Computed values

| formula | space group | functional | remark | E_form [eV per atom] | experimental value |
|---|---|---|---|---|---|
| stannite-type Ag2ZnGeS4 | - | BEEF-vdW | - | -0.4 | Ag2ZnGeS4 (phase not stated): formation enthalpy -448.9 kJ/mol (298.15 K, from equilibrium with GeS, Ge and ZnS, extrapolated from about 500 K, EMF of galvanic cells) |
| W5SiN6 | P3m1 | SCAN | doubtful: it includes the strain energy of another functional's geometry | -0.3 | - |
| Ca2IrO4 | I4/mmm | r²SCAN | - | -2.1 | - |
| PdSi2 | Fm-3m | LDA | doubtful: it includes the strain energy of another functional's geometry | -0.3 | - |
| epsilon-indium(II) selenide | - | vdW-DF3-opt2 | - | -0.5 | InSe (phase not stated): formation enthalpy -28.2 kcal/mol (298 K, combustion calorimetry) |
| SrAu5Zn | I-4m2 | GGA-PBEsol | - | -0.4 | - |
| WCu7 | I4/mmm | r²SCAN | - | 0.2 | - |
| MnMoF6 | P63/mmc | r²SCAN | - | -2.3 | - |